DFT results

DFT-HSE06 predicts that O vacancy in a-InGaZnO4 (168-atom sample no. 8, Fermi level at the conduction band minimum, against ½O2) (remark: a learned potential made the glass; not checked against measurements) has a ΔE_f of the most stable configuration among the sites, q = 0 of 2.33 eV.